Compound, Case, Method, Remark, Result
monoclinic HfO₂, "Ir substituting for Hf, charge -1, atom: Hf with 7 O at 2.04 to 2.28 Å, 3.6 Å from the defect", HSE06 ΔSCF on r2SCAN geometries, "such values missed their lab check, which had only other elements; the frozen core may make Hf's shifts 10 to 20% too large", Hf 4f core-electron binding energy shift (ΔCEBE) relative to the pristine lattice -0.44 eV
amorphous HfO2 on amorphous SiO2, Hf atom (bonded to 6 O at 1.95 to 2.59 Å; 4.6 Å from the defect's centre; 1.7 Å into the amorphous HfO2 from the interface) at interstitial H (charge +1; 1.7 Å into the amorphous SiO2 from the interface) in a stack, PBEsol ΔSCF on HSE06 geometries, atoms' shifts narrowly missed their lab check; one small model of the interface; the frozen core made Hf's shifts 21% too large in test molecules, Hf 4f binding energy shift relative to the average inside the defect-free amorphous HfO₂ 0.46 eV; initial-state contribution to the Hf 4f core-level shift relative to the mean line position inside defect-free amorphous HfO₂ 0.34 eV; final-state contribution to the Hf 4f core-level shift relative to the mean line inside defect-free amorphous HfO₂ 0.12 eV
a-HfO₂/a-Al₂O₃ stack, Hf atom (bonded to 7 O at 2.06 to 2.27 Å; 5.8 Å into the amorphous HfO2 from the interface) in a stack, HSE06 ΔSCF, atoms' shifts narrowly missed their lab check; one small model of the interface; the frozen core made Hf's shifts 21% too large in test molecules, ΔEB(Hf 4f) referenced to the average line position inside the a-HfO₂ layer 0.11 eV
amorphous HfO2 between TiN(001) electrodes, Hf atom (bonded to 5 O at 2.05 to 2.48 Å and 1 N at 2.33 Å; 1.8 Å from the defect's centre; 2.4 Å into the amorphous HfO2 from the electrode's outer plane) at an O vacancy (2.0 Å into the amorphous HfO2 from the electrode's outer plane) in a stack, PBEsol ΔSCF on r2SCAN geometries, "atoms' shifts narrowly missed their lab check; one small model of the interface; the stack has a lower, rebuilt form; a final state screened by an electron from the metal, up to 1 eV under the poorly screened one; the frozen core made Hf's shifts 21% too large in test molecules", "Hf 4f BE shift vs. the same atom without the defect -0.69 eV; initial-state contribution to the Hf 4f core-level shift relative to the same atom without the defect -0.05 eV; Hf 4f chemical shift due to final-state effects, relative to the same atom in the defect-free system -0.64 eV"